Simulation summary

Na2SO4-V(010) slab, 12.2 Å slab
functional: DFT-LDA
ionization energy: 6.7 eV

WMoSe3Te (C2/m), sheet, 1 layer
functional: vdW-DF2
remark: doubtful
ionization energy: 5.6 eV

ZrSi2-type HfGe2(001) slab, 5.6 Å slab
functional: r²SCAN
remark: doubtful: it includes the strain energy of another functional's geometry
surface energy: 1.4 J/m2

δ-WN (P-6m2, no. 187), Va_W^{0} defect, 36-atom supercell
functional: GGA-PBE
density of states within about 0.4 eV of the Fermi level: 0.436 states/eV per atom

zinc-blende SnGe, Va_Sn^{0} defect, 32-site supercell, μ_Ge at the Ge-rich limit
functional: PET-OMAD-S (machine-learned potential)
defect formation energy: 2.3 eV

Al5P2As2Sb(010) slab (Imm2, no. 44), 4.0 Å slab
functional: GGA-PBEsol
electron affinity: 3.7 eV

Mg6Zn2Te7I (Cm, no. 8), distant pair
functional: revTPSS
remark: doubtful: it includes the strain energy of another functional's geometry
interaction energy of the pair (negative for attraction): -0.886 eV

Ta3NbAs4O20 (Pm, no. 6)
functional: GGA-PBE
remark: doubtful
hole mass (harmonic mean over directions): 2.154 m_e